Crystal  Space group  Case  Theory  Result
famatinite Cu3SbS4  I-42m  +0.8% biaxial strain in the (100) plane  DFT-PBEsol  lowest optical phonon at the zone centre (negative if imaginary) 75.48 cm⁻¹
Hf4CuGa  No. 97  -  DFT (r2SCAN)  volume 19 Å³ per atom